Formula, Space group, Theory, Result
CaV4Se8, F-43m, r2SCAN, bulk modulus 52 GPa
Ni4CuAl3, P4/mmm, r2SCAN, magnetic moment per atom 0.00 μB per atom